Calculated properties

When the reaction Ge2H5* → GeH* + GeH4(g) (elimination from an adsorbed fragment; the group's GeH3 leaves with one of its own H atoms) at the two atoms of one dimer (Ge-Ge2H5 and Ge-H) on otherwise H-covered Si(001)-2×1 (2.36 nm² cell) is calculated with r²SCAN+rVV10, the zero-point energy correction to the reaction energy to the separated products is -0.06 eV.